1. YTlP2Se6 (P21), neutral Se vacancy (site 5 of 6), 40-atom cell: r²SCAN average outward displacement of the defect's nearest neighbors -0.285 Å, maximum change in position of a host atom 0.310 Å
2. zirconium antimonide ZrSb (Cmcm), neutral zirconium-site vacancy (10-fold site), supercell size: 36 atoms: r²SCAN average outward displacement of the defect's nearest neighbors 0.008 Å, maximum change in position of a host atom 0.161 Å
3. W3NbS7Se (P3m1), neutral sulfur antisite on the tungsten site (site 2 of 3), supercell size: 36 atoms: r2SCAN+D3(BJ) average outward displacement of the defect's nearest neighbors 0.062 Å, maximum change in position of a host atom 0.108 Å
4. cesium chloride CsCl2 (P-1), neutral chlorine-site vacancy (1-fold site), supercell size: 30 atoms: GGA-PBEsol average outward displacement of the defect's nearest neighbors 0.323 Å, maximum change in position of a host atom 0.324 Å
5. milotaite (PdSbSe), neutral antimony-site vacancy, supercell size: 24 atoms: r²SCAN average outward displacement of the defect's nearest neighbors 0.038 Å, maximum change in position of a host atom 0.071 Å
6. titanium tungsten nitride TiW3N4 (Imm2), neutral tungsten-site vacancy (site 1 of 2), supercell size: 32 atoms: r²SCAN average outward displacement of the defect's nearest neighbors 0.060 Å, maximum change in position of a host atom 0.148 Å
7. Al2In3NP4 (Cm), neutral phosphorus-site vacancy (next to 2 Al and 2 In), supercell size: 30 atoms: r²SCAN average outward displacement of the defect's nearest neighbors -0.034 Å, maximum change in position of a host atom 0.552 Å
8. intermetallic TiMoAl4 (I-4m2), neutral molybdenum-site vacancy, supercell size: 48 atoms: r²SCAN average outward displacement of the defect's nearest neighbors -0.021 Å